Simulation summary

Formula & Symmetry & Case & Theory & Result & experiment \\
\hline
NiAs-type BeSe & - & - & SCAN & calculated energy gap 0.7 eV & BeSe (adamantine, F-43m): band gap 4.3 eV (300 K) \\
hexagonal Sm2O3 & P-3m1 & - & DFT (PBEsol) & DOS near E_F (about ±0.2 eV) 2.497 states/eV per atom; spin polarization around the Fermi energy 100 %; highest spin magnetic moment among all atomic sites 5.017 μB & - \\
B3Sb2As & Imm2 & +1.5% isotropic strain within the (001) plane & DFT (PBEsol) & volume 17 Å³/atom & - \\
CuZnFeF6 & P42nm & - & PBE+U & magnetic moment per atom 0.6 μB/atom & - \\
half-Heusler CoTiSb & F-43m & -3% biaxial (111) strain at constant perpendicular cell length & PET-OMAD-S (machine-learned potential) & E_strained − E_unstrained 31.70 meV/atom; average in-plane stress (tensile positive) -11.11 GPa & - \\
CdI2 & - & sheet, +4% biaxial strain in its plane & MACE-MPA-0 (machine-learned potential) & lowest zone-center optical phonon frequency (negative if imaginary) 41.30 1/cm & - \\
CdCoLa4 & F-43m & - & DFT (PBE) & calculated E_g sampled on the k-grid (possibly larger than the full-zone gap, set to 0 when less than 0.1 eV) 0.00 eV & - \\
ZnAgYP2 & P3m1 & - & DFT (PBEsol) & volume 19 Å³/atom & - \\
Pb2Ga2Te5 & P-3m1 & -2% biaxial strain in the (11-20) plane & DFT-LDA & DOS near E_F (about ±0.2 eV) 0.402 states/eV per atom & - \\
ordered InAs0.25Sb0.75 & Amm2 & - & SCAN & volume 33 Å³/atom & - \\
ordered In0.75Al0.25As & Amm2 & lattice fixed to that of In3AlSb4 & DFT (PBE) & average nearest-neighbor distance ⟨d_NN⟩ 2.767 Å; average of the 4 shortest interatomic distances from the As site 2.830 Å & - \\
Hf6FeTeS & P-6 & - & DFT (PBEsol) & volume 18 Å³/atom & - \\